DFT results

[HSE06] Pd2Nb (110) surface (I4/mmm, no. 139), film 7.1 angstroms in thickness: computed band gap Eg = 0.00 eV
[r²SCAN] simple cubic polonium (111) surface, film 11.4 angstroms in thickness: surface energy = 0.25 J/m^2
[TM] CaZnGa3 (I-4m2), (100) surface, 8.3 Å film: WF = 3.89 eV
[r2SCAN+rVV10] LiNbO3-type nickel titanium oxide, F substituting for O, site fraction 1/24 (remark: not the ground state): cell spin magnetic moment = 15 μB, largest local spin magnetic moment μ_spin = 1.647 μB
[PBEsol] hexagonal diamond elemental silicon (P6_3/mmc, no. 194), Na substitutional, site fraction 1/36 (remark: doubtful: the moment doesn't fit the electron count, so bands are partly filled on this k-mesh): cell spin magnetic moment = 0.777 μB, largest local spin magnetic moment μ_spin = 0.040 μB
[PBEsol] ZrHf3O (P1, no. 1), P substituting for O (next to 5 Hf and 1 Zr), site fraction 1/6: substitutional energy = 4.19 eV
[WC] InSbTe2 (11-20) surface (R3m, no. 160), film 6.4 angstroms in thickness (remark: doubtful: the gap is so narrow that the bands may be crossed or inverted): computed direct gap Eg,dir = 0.052 eV
[HSE06] RuW2Ta3 (110) surface (P4/mmm, no. 123), film 6.8 angstroms in thickness: average DOS within approximately ±0.2 eV of the Fermi level = 0.694 states/eV per atom
[r²SCAN] TlGeI3 (010) surface (Pnma, no. 62), film 6.5 angstroms in thickness: surface energy = 0.15 J/m^2
[r²SCAN] La4SbAs2Te (P2/m, no. 10), neutral vacancy on the La sublattice (next to 3 As, 1 Sb and 2 Te), 32 atoms per supercell: avg. 1NN radial relaxation around the defect (+ outward, − inward) = 0.071 Å, largest atomic shift in the host crystal = 0.173 Å
[HSE06] Sn2Al3CoY3 (10-10) surface (P-62m, no. 189), film 12.4 angstroms in thickness (remark: doubtful: it includes the strain energy of another functional's geometry): surface energy = 1.12 J/m^2
[PBEsol] La8P4SeS2 (C2/m): K0 = 72 GPa
[HSE06] Ba4BiI5 (Immm): computed largest energy gap near the Fermi level = 1.855 eV, computed HOMO-LUMO gap = 1.855 eV
[mTASK] 2H-barium nickel trioxide (P6_3/mmc, no. 194), Mo substituting for Ni, doped with 25% molybdenum: computed largest energy gap near the Fermi level = 1.785 eV, computed HOMO-LUMO gap = 1.785 eV
[HSE06] Bi4Se3O4 (Amm2), Sn substituting for Bi (site 1 of 3), 12.5% Sn (remark: doubtful): computed largest energy gap near the Fermi level = 1.185 eV, cell spin magnetic moment = 0.000 μB, largest local spin magnetic moment μ_spin = 0.000 μB
[rMS-RPBEl] thortveitite-type dicalcium diarsenate, H substituting for O (site 1 of 3), site fraction 1/21 (remark: doubtful: it includes the strain energy of another functional's geometry): substitutional energy = 2.92 eV